First-principles data

1. OH-terminated wurtzite ZnO(0001) with a bridging hydroxyl density of 5.6 nm⁻², reaction MoCl5 → MoCl3* + Cl* + Cl* (in which further bonds part too), lateral cell area 1.08 nm², under 10 Pa of gas: transition-state theory on HSE06-D3(BJ)//r2SCAN+rVV10 (remark: r2SCAN+rVV10 missed its lab check on sticking probabilities; a lower path may exist; includes a rearrangement of the surface; other bonds change too; the polar slab has an unscreened field) log10 of the net rate per site in s⁻¹, ignoring competing reactions (150 °C) 4.2, log10 of the net rate per site in s⁻¹, ignoring competing reactions (250 °C) 4.1, log10 of the net rate per site in s⁻¹, ignoring competing reactions (350 °C) 4.1, log10 of the net rate per site in s⁻¹, ignoring competing reactions (450 °C) 4.1
2. clean W(110) surface, MoF6 adsorbed on a full inhibitor layer of aniline (bound by aniline → C6H6N* + ½ H2; 2.7 per nm²), supercell area of 1.48 nm²: r2SCAN+rVV10 shortest distance from the molecule's F to an inhibitor's H 2.01 Å, shortest distance from the molecule's F to the surface's W 2.30 Å, height of the precursor's Mo above the undisturbed layer's top heavy atom -0.6 Å, net Bader charge of the adsorbed molecule -1.47 e
3. bare Mo(110), reaction MoO2Cl2 → MoOCl2* + O* at a full inhibitor layer of (dimethylamino)dimethyl(octyl)silane (bound by SiMe2(nOct)(NMe2) → SiC12H28N* + ½ H2; 2.6 per nm²), 1.54 nm² cell, gas at 10 Pa: transition-state theory on rev-vdW-DF2//r2SCAN+rVV10 (remark: not checked against measurements; from a constrained structure, not a true saddle; other bonds change too; the top may be a constrained point on the way into the layer; with estimated vibrations) log10 of the reverse rate constant in s⁻¹ (400 °C) -10.1
4. hydroxylated ($\bar{1}$11) surface of monoclinic ZrO$_{2}$, with 4.5 bridging OH groups per nm², reaction Ru(acac)3 → RuC15H21O6* (in which its C bonds to the surface's O; Ru(acac)3 = tris(acetylacetonato)ruthenium), supercell area of 1.33 nm²: rev-vdW-DF2//r2SCAN+rVV10 (remark: not checked against measurements) reaction energy (from the separated reactants to the adsorbed products) -1.08 eV
5. H-capped germanium (100)-(2×1) surface, one H on each atom of the dimers, reaction PH2(tBu) → PH2* + tBu* (PH2(tBu) = (tert-butyl)phosphine), lateral cell area 1.28 nm², under 10 Pa of gas: transition-state theory on optB88-vdW//r2SCAN+rVV10 (remark: r2SCAN+rVV10 missed its lab check on sticking probabilities; a higher saddle may lie on the way; a lower path may exist; with estimated vibrations) log10 of the rate constant of the reaction from the adsorbed state in s⁻¹ (250 °C) -18.3
6. amorphous HfO$_{2}$ film surface with an areal OH density of 6.7/nm², reaction O-H* + SiH3Cl → O-SiH3* + HCl, lateral cell area 1.19 nm², under 10 Pa of gas: transition-state theory on r2SCAN+rVV10 (remark: this method missed its lab check on sticking probabilities; a lower path may exist; one patch of a glass that a learned potential made; other bonds change too) Arrhenius activation energy of the reaction from the adsorbed state (250 °C) 0.94 eV, log10 of the prefactor of the reaction from the adsorbed state in s⁻¹ (250 °C) 13.2, log10 of the rate constant of the reaction from the adsorbed state in s⁻¹ (250 °C) 4.1, log10 of the reverse rate constant in s⁻¹ (250 °C) 3.8, log10 of the reaction probability per collision (250 °C) -7.4
7. clean (100)-oriented TiN surface, Mo(CO)6 adsorbed on a full inhibitor layer of 2,2,6,6-tetramethyl-3,5-heptanedione (enol) (bound by Hthd → C11H19O2* + ½ H2; 1.7 per nm²), supercell area of 1.78 nm²: r2SCAN+rVV10 (remark: its electronic state is in doubt) shortest distance from the molecule's O to an inhibitor's H 2.55 Å, height of the precursor's Mo above the undisturbed layer's top heavy atom 2.0 Å, net Bader charge of the adsorbed molecule -0.14 e
8. bare C54-TiSi$_{2}$(001) slab, tetrakis(dimethylamido)hafnium adsorbed on a full inhibitor layer of 3-hexyne (bound by hexyne → C6H9* + H*; 2.6 per nm²), less one molecule per cell,, lateral cell area 1.57 nm², under 10 Pa of gas: transition-state theory on r2SCAN+rVV10 (remark: not checked against measurements; the slab has a lower form; with estimated vibrations) log10 of the equilibrium fractional coverage by the intact molecule, ignoring reactions (250 °C) -1.0
9. Ru(0001), with a full layer of H in fcc hollows, reaction Ru(tmm)(CO)3 → Ru(tmm)(CO)2* + CO* (Ru(tmm)(CO)3 = tricarbonyl(trimethylenemethane)ruthenium), 1.01 nm² cell: optB88-vdW//r2SCAN+rVV10 (remark: not checked against measurements) reaction energy (from the separated reactants to the adsorbed products) -0.26 eV
10. amorphous Al$_{2}$O$_{3}$ film surface with an areal OH density of 7.2/nm², reaction [C6H5O3P]H* + MoCl5 → [C6H5O3P]MoCl4* + HCl at a full inhibitor layer of phenylphosphonic acid (bound by PhPO3H2 + OH* → PC6H6O3* + H2O; 3.6 per nm²), lateral cell area 1.11 nm², under 10 Pa of gas: transition-state theory on r2SCAN+rVV10 (remark: not checked against measurements; one patch of a glass that a learned potential made; the slab has a lower form; with estimated vibrations) Arrhenius activation energy of the reaction from the adsorbed state (400 °C) 2.02 eV, log10 of the prefactor of the reaction from the adsorbed state in s⁻¹ (400 °C) 10.3, log10 of the rate constant of the reaction from the adsorbed state in s⁻¹ (400 °C) -4.8, log10 of the reaction probability per collision (400 °C) -15.3
11. clean Co(0001) surface, reaction C2H3O2* → C2H3O* + O* at a full inhibitor layer of acetic acid (bound by AcOH → C2H3O2* + ½ H2; 6.8 per nm²), supercell area of 1.47 nm²: transition-state theory on r2SCAN+rVV10 (remark: this method missed its lab check on layers' densities and losses; faster ways of decomposing weren't searched; other bonds change too; the product can fall back, so it assumes a further step that takes 1 s; the products may lie far above their lowest places; with estimated vibrations) log10 of the net rate per site in s⁻¹, ignoring competing reactions (150 °C) -12.2, log10 of the net rate per site in s⁻¹, ignoring competing reactions (250 °C) -9.9, log10 of the net rate per site in s⁻¹, ignoring competing reactions (350 °C) -8.4, log10 of the net rate per site in s⁻¹, ignoring competing reactions (450 °C) -7.2
12. bare β-Mo2N(001), reaction SiMe3(NMe2) → C5H14NSi* + H* (by C-H scission, on the surface's metal atoms; SiMe3(NMe2) = (dimethylamino)trimethylsilane), supercell area of 1.44 nm²: r2SCAN+rVV10 (remark: this method missed its lab check on barriers; r2SCAN+rVV10's magnetism here may be an artefact; the slab has a lower form) activation barrier (from the adsorbed state) 0.60 eV, transition-state energy (relative to the separated reactants) -1.04 eV
13. GaN(0001) with 0.75 ML OH + 0.25 ML H$_{2}$O on the surface Ga atoms, reaction O-H* + Hf(NMe2)4 → O-Hf(NMe2)3* + HNMe2 (with further changes of bonds; Hf(NMe2)4 = tetrakis(dimethylamido)hafnium), supercell area of 1.05 nm²: rev-vdW-DF2//r2SCAN+rVV10 (remark: not checked against measurements; other bonds change too; the polar slab has an unscreened field; the slab has a lower form) reaction energy (from the separated reactants to the separated products) -3.57 eV
14. amorphous MoO$_{3}$ with 4.1 OH/nm² (model of the native oxide on Mo), reaction RuCp2 → Ru(C5H5)* + C5H5* (RuCp2 = bis(cyclopentadienyl)ruthenium), lateral cell area 1.46 nm², under 10 Pa of gas: transition-state theory on optB88-vdW//r2SCAN+rVV10 (remark: r2SCAN+rVV10 missed its lab check on sticking probabilities; a higher saddle may lie on the way; a lower path may exist; a structure isn't fully relaxed; an electron probably moves on adsorption; its electronic state is in doubt; one patch of a glass that a learned potential made; the adsorbed molecule is an ion; the path was followed in a higher electronic state; the product can fall back, so it assumes a further step that takes 1 s; the saddle covers only part of the step; with estimated vibrations) log10 of the net rate per site in s⁻¹, ignoring competing reactions (150 °C) -30.4, log10 of the net rate per site in s⁻¹, ignoring competing reactions (250 °C) -26.3, log10 of the net rate per site in s⁻¹, ignoring competing reactions (350 °C) -24.2, log10 of the net rate per site in s⁻¹, ignoring competing reactions (450 °C) -22.6
15. amorphous WO3 with 4.1 OH per nm² (a model of tungsten's native oxide), carrying the product of O-H* + RuCpEt(CO)2 → O-Ru(C5H5)(CO)2* + C2H6, reaction Ru(C5H5)(CO)2* + H2 → RuH(C5H5)(CO)2* + H* (with that H on an atom that held the fragment, and then RuC7H6O2 leaves to the gas), 1.46 nm² cell: HSE06-D3(BJ)//r2SCAN+rVV10 (remark: not checked against measurements; one patch of a glass that a learned potential made; the precursor's own reaction is doubtful) activation barrier (from the adsorbed state) 1.19 eV, transition-state energy (relative to the separated reactants) 1.07 eV, reaction energy (from the separated reactants to the adsorbed products, with the surface annealed) -0.18 eV, reaction energy (from the separated reactants to the separated products, with the surface annealed) 0.87 eV, desorption energy of the gaseous product 1.05 eV
16. a-Si$_{3}$N$_{4}$ with an areal density of 4.3 per nm² for NH$_{2}$ and 4.3 per nm² for NH, reaction N-H* + Ir(acac)3 → N-Ir(acac)2* + Hacac (Ir(acac)3 = tris(acetylacetonato)iridium), supercell area of 2.33 nm²: optB88-vdW//r2SCAN+rVV10 (remark: not checked against measurements; its edge-sharing tetrahedra may be unusually reactive; one patch of a glass that a learned potential made; the slab has a lower form) reaction energy (from the separated reactants to the adsorbed products) -0.47 eV, reaction energy (from the separated reactants to the separated products) 0.90 eV, desorption energy of the gaseous product 1.36 eV